Computed values

- dittmarite-type KH<sub>2</sub>MnPO<sub>5</sub>, (100) slab, 5.7 Å thick film: mTASK (remark: not the ground state) largest spin moment on one atom 4.639 μB
- Ni-Au compound NiAu (space group P4/nmm, tetragonal): PBEsol+SOC (remark: doubtful: the k-mesh, or the interpolation on it, may be too coarse) largest spin moment on one atom 0.441 μB
- Na2Li2NpO5 (space group Cm): HISS largest spin moment on one atom 0.938 μB, energy of mixing from Na4NpO5 and Li4NpO5 in the I4/m structure 26.45 meV/atom
- MoWIn<sub>2</sub>O<sub>8</sub> (molybdenum tungsten indium oxide) (space group P-1, triclinic): PBEsol (remark: doubtful: two programs disagree under PBEsol) largest spin moment on one atom 0.839 μB
- ScCrS3 (space group R-3): LDA largest spin moment on one atom 2.644 μB
- ZnRhF<sub>6</sub> (zinc rhodium fluoride) (space group R-3, rhombohedral), (10-10) slab, 7.2 Å thick film: HSE06 largest spin moment on one atom 0.677 μB
- BaPbUCoO<sub>6</sub> (space group F-43m, cubic): OFR2 largest spin moment on one atom 1.014 μB
- Rb<sub>2</sub>P<sub>2</sub>MnS<sub>6</sub> (space group P2<sub>1</sub>/c, monoclinic): PBEsol largest spin moment on one atom 4.313 μB
- SrCoSeO<sub>6</sub> (space group P312, trigonal): r2SCAN largest spin moment on one atom 0.656 μB
- CsMnBiCl<sub>6</sub> (cesium manganese bismuth chloride) (space group P312, trigonal), V<sub>Cl</sub><sup>×</sup>, 27 atoms/cell: TASK largest spin moment on one atom 4.635 μB
- Rb2NaCrF6 (space group Fm-3m), (110) surface, 11.9 Å film: HISS largest spin moment on one atom 2.591 μB
- stibnite Sb2S3 (space group Pnma), C substituting for S (2-fold site), 1 in 24: LDA largest spin moment on one atom 0.021 μB